First-principles data

Crystal	Symmetry	Functional	Result
F₆InK₃	P2₁/c, no. 14	r2SCAN	mean Bader effective charge QB of K 0.90 e; mean Bader effective charge QB of In 2.17 e; mean Bader effective charge QB of F -0.81 e
Ca₃In₂N₄	C2/c, no. 15	r2SCAN	mass density 4.78 g/cm³
Ag₂KPS₃Se	Cm, no. 8	r2SCAN	electron effective mass m* 0.25 m_e
In₂Pd₈Ti	C2/m, no. 12	r2SCAN	real dielectric function ε1(633 nm) -12; ε″(633 nm) 32
HfTa4Ru5	P4/mmm	r2SCAN	density of states at the Fermi level 0.68 per eV per atom
Na3Mg2SbSe6	C2/m	r2SCAN	electron mass 8° off the a-axis 0.56 m_e; effective electron mass in the b direction 0.79 m_e; conduction-band effective mass at 8° from the normal to the (001) plane 1.9 m_e
Bi₂GeO₅	Cmc2₁, no. 36	r2SCAN	mean Bader effective charge QB of Bi 1.99 e; mean Bader effective charge QB of Ge 2.45 e; mean Bader effective charge QB of O -1.29 e
AsGdPt	P6₃/mmc, no. 194	r2SCAN	volume 20.6 A^3/atom
La2VPt3Ge4	P-4m2	r2SCAN	volume 19.6 A^3/atom
CuNi₂Zn₆	P3̄m1, no. 164	r2SCAN	Cu quadrupolar coupling magnitude 1.41 MHz; frequency of the uppermost Cu NQR line 0.707 MHz
Ac₂Se₆Tl₂Zr	C2/m, no. 12	r2SCAN+rVV10	volume 33.2 A^3/atom
CrFeMo	R3̄m, no. 166	r2SCAN	mean Bader effective charge QB of Mo 0.21 e; mean Bader effective charge QB of Cr 0.08 e; mean Bader effective charge QB of Fe -0.29 e
C14H10N6	P-1	r2SCAN+rVV10	me* at 16° from [11̄0] 8.8 m_e; me* at 15° from [110] 13 m_e; conduction-band effective mass at 10° from the normal to the (001) plane 42 m_e
GaNbO₆Sr₂	Fm3̄m, no. 225	r2SCAN	frequency of the uppermost O NQR line 0.582 MHz
IrNi₃	C2/m, no. 12	r2SCAN	Fermi-level density of states g(EF) in the presence of SOC 1.02 per eV per atom; E_coh (SOC) 5.02 eV atom⁻¹
AgCrHfS₄	Cm, no. 8	r2SCAN	11 component of the elastic stiffness tensor in Voigt notation 52.4 GPa; 12 component of the elastic stiffness tensor in Voigt notation 25.9 GPa; 13 component of the elastic stiffness tensor in Voigt notation 51.4 GPa; 22 component of the elastic stiffness tensor in Voigt notation 141 GPa; 23 component of the elastic stiffness tensor in Voigt notation 40.4 GPa; 33 component of the elastic stiffness tensor in Voigt notation 104 GPa